Calculated properties

We ran HISS on BiSb3Te6 in Cm (remark: doubtful: it includes the strain energy of another functional's geometry) and found that its mixing enthalpy with respect to P-3m1 Sb2Te3 and P-3m1 Bi2Te3 is 0.506 meV atom⁻¹.